Q: What does hybrid DFT (HSE06) give for carbon at an interstitial site in rock-salt lead monoselenide (remark: a lower state may be missing; spin-orbit coupling matters here, and is left out; a charge may not be stable; this method missed its lab check)?
A: The transition level above valence band (+4/+2) is 0.10 eV, the transition level below conduction band (+4/+2) is 0.62 eV, the transition level above valence band (+2/0) is 0.21 eV, the transition level below conduction band (+2/0) is 0.51 eV, the transition level above valence band (0/-2) is 0.52 eV and the transition level below conduction band (0/-2) is 0.20 eV.

Task: estimate the r²SCAN+rVV10 result for a free-standing (10-10) film of 4 cation layers cut from hexagonal (P-3m1) La2O3 (indexed on a 3.9 × 3.9 × 6.1 Å cell, 2×1 cell, with 2 HF taken up on each face per 48 Å² cell) (remark: not checked against measurements).
Answer: effective coordination number in cation layer 1 (counted from the surface, mean of both faces) 5.8 and effective coordination number in cation layer 2 (counted from the surface, mean of both faces) 6.1

Task: estimate the DFT-PBEsol result for zinc blende GaN with Ca on 25% of the cation sites and Ge on 25% of the cation sites (stress-free, one quasi-random Ga24Ca12Ge12N48 cell) (remark: not checked against measurements).
Answer: energy relative to the wurtzite phase 65.4 meV per formula unit

Q: What does HISS give for Ga vacancy near the interface of coherently strained Al₀.₅Ga₀.₅N on GaN(0001) (1.0 Å from interface 2 into the Al₀.₅Ga₀.₅N facing the N-polar (0001̄) face of GaN, bonded to 4 N) (remark: one site in one model; the defect moves or rebonds away from this site; the same calculation in HSE06 missed its lab check)?
A: The effective correlation energy U (charge +3) is 0.87 eV.